ScLuO<sub>3</sub> [P3m1]
functional: HSE06
calculated E<sub>g</sub>: 5.4 eV

Ge<sub>4</sub>SSe<sub>3</sub> [Pm]
functional: r2SCAN+rVV10
unit-cell parameter a: 4.520 Å
b-axis lattice constant: 3.755 Å
c-axis lattice parameter: 10.87 Å
density: 5.036 g/cc
⟨d<sub>NN</sub>⟩: 2.505 Å
β (conventional cell): 90.34 deg

InSbSe<sub>2</sub>Te [R3m], +2% (0001) biaxial strain, out-of-plane dimension fixed
functional: GW (G0W0 from PBE)
calculated E<sub>g</sub>: 0.5 eV

Mo6LiS8 [R-3]
functional: LDA (VWN)
calculated E<sub>g</sub>: 0.0 eV
experimental value: band gap = 0 eV (a metal, no gap)